Computed values

At the r2SCAN+rVV10 level, Cd2SeS in P-4m2, #115 shows a net magnetic moment μ of 0.0 μB per atom.

According to r2SCANh, BiSn7O16 in Immm, #71 has a net magnetic moment μ of 0.0 μB per atom.

In experiments on LaAl2 (Fd-3m), the formation enthalpy is -150.7 kJ/mol. At the r2SCAN+rVV10 level, cubic Laves phase LaAl2 in Fd-3m shows a formation energy per atom of -0.5 eV per atom.

According to r2SCAN, a (22-1)-oriented surface of Mg16Ti7SnO32 in C2, #5 has a surface energy γ of 1.3 J m⁻².

At the HSE06 level, Ag2CdGeTe2Se2 in C2, #5 shows a calculated band gap of 0.9 eV.

According to r2SCAN, Mn2Co3Al in P-3m1 has a cell volume per atom of 11 Å³ per atom.

At the r2SCAN level, Hf7RuPd16Sn8 in Fm-3m, #225 shows a largest local moment of 1.82 Bohr magnetons, a magnetisation μ0M of 0.04 T, an absolute value of the spin polarization at EF of 29 % and an energy by which FM order is favored over the best competing order of 79 meV per magnetic atom.

At the HSE06 level, BiAlTeO6 in P-31c, #163 shows a cell volume per atom of 12 Å³ per atom.

At the r2SCAN level, Nd5Ge3O in P63/mcm, #193 shows a formation energy per atom of -1.4 eV per atom.

According to r2SCAN, Zr5Ge3 in P63/mcm, #193 has a modulus of rigidity of 80 GPa and an elastic modulus of 198 GPa.

According to r2SCAN+rVV10, Rb2Bi4Se7 in P21/m, #11 has a B0 of 32 GPa.

At the r2SCAN level, a (001)-oriented surface of MgZn7In8P8S8 in P1, #1 shows a surface energy γ of 0.8 J m⁻².

At the RPBE level, the (001) surface of Pd4B in C2/c (remark: on (001), next to B and Pd) shows a RPBE activation energy for O2* dissociation of 0.05 eV and a RPBE energy of O2 fragments coadsorbed on neighboring sites of -2.21 eV.

At the r2SCAN level, Ba2ZnWO6 in Fm-3m shows a calculated band gap of 3.4 eV.

According to r2SCAN, Ir2Al3 in P-3m1, #164 has a net magnetic moment μ of 0.0 μB per atom.

According to r2SCAN+rVV10, HgIn4Te2Se in P2/m, #10 has a Wulff shape elongation of 1, an equilibrium morphology flatness of 1.011, a weighted surface energy γ̄ (Wulff shape) of 0.43 J m⁻², a 5 nm particle formation energy of -0.245 eV per atom and an equilibrium morphology sphericity of 0.92.

According to r2SCAN, Co3Pd5 in P4/mmm, #123 has a modulus of rigidity of 65 GPa and an elastic modulus of 175 GPa.

According to r2SCAN, a (20-21)-oriented surface of ThNi2Al3 in P6/mmm, #191 (spin polarization neglected) has a vacuum work function of 3.8 eV.

According to r2SCAN+rVV10, BaMnSbF in P4/nmm, #129 has a net magnetic moment μ of 0.0 μB per atom.

At the r2SCAN level, Ba5Si8O21 in C2/c, #15 (remark: with most of the surface rearranged) shows a Wulff shape elongation of 1, an equilibrium morphology flatness of 1.246, a dominant facet family's share of the equilibrium crystal shape (ECS) area of 30 %, a weighted surface energy γ̄ (Wulff shape) of 0.96 J m⁻², a 5 nm particle formation energy of -3.065 eV per atom and an equilibrium morphology sphericity of 0.89.

At the r2SCAN+rVV10 level, CrB31N32 in Imm2 (remark: the magnetic order is undecided) shows a net magnetic moment μ of 0.0 μB per atom.

At the band alignment in G0W0 (on r2SCAN's bands) level, a (11-20)-oriented surface of ZnAlSbTe in R3m, #160 shows a G0W0 ionization potential of the most stable surface of 5.85 eV and an E_vac − E_CBM (G_0W_0) of 3.57 eV.

According to r2SCAN+rVV10, the (21-34) surface of TlBiTe2 in R-3m has a surface energy γ of 0.4 J m⁻².

According to HSE06, MgHfO3 in R3c has a calculated minimum direct band gap of 7.00 eV and a calculated band-gap energy (incl. SOC) of 6.96 eV.